First-principles data

Crystal & Space group & System & Method & Result & observed \\
\hline
hcp lutetium & - & - & r²SCAN+SOC & density of electronic states g(E) within roughly 0.2 eV on either side of the Fermi level 1.564 states/eV per atom; average Fermi velocity 3.105 10⁵ m/s & - \\
BaCu$_2$Ga intermetallic & R-3m, no. 166 & (11-20)-oriented surface, 8.7 Å thin film & PBE & work function 3.04 eV & - \\
AlN (aluminum nitride) & F-43m, no. 216 & - & AM05 & longitudinal wave velocity of the polycrystalline aggregate 10.54 km/s; transverse wave speed c$_T$ in a polycrystalline solid 6.070 km/s; Debye temperature Θ$_D$ from the average sound velocity 916.9 K & AlN (P63mc): longitudinal speed of sound = 11 km/s; AlN (wurtzite, P63mc): transverse speed of sound = 6333 m/s, Debye temperature = 950 K (0 K, calorimetric) \\
hafnium tantalum molybdenum carbide HfTa$_2$Mo$_3$C$_6$ & Pm, no. 6 & - & LDA (VWN) & density of electronic states g(E) within roughly 0.4 eV on either side of the Fermi level 0.406 states/eV per atom & - \\